Calculated properties

According to LAK on r2SCAN geometries, an O atom (bonded to 1 In, 1 Ga and 1 Zn; to 2 In, 1 Ga and 1 Zn without the defect; 1.84 Å from the defect) at interstitial H (charge -1; as a hydroxyl; nearest metals Zn at 2.3 Å, Ga at 2.3 Å, In at 2.5 Å, Ga at 2.8 Å and In at 2.8 Å) in amorphous InGaZnO4 (cooled at 3 K/ps) (remark: such values missed their lab check; a learned potential made the glass; it may ionize in a larger cell; metals trap two of the electrons, and in HSE06 such forms are almost never as stable as charge +1) has a ¹⁷O quadrupole coupling C_Q (eQV_zz/h) of 3.24 MHz.